## Er3AlN (Pm-3m)
r²SCAN results
energy of the cheapest swap of two unlike atoms: 5.28 eV

## kononovite (NaMg(SO4)F)
HSE06 results
calculated band gap: 7.88 eV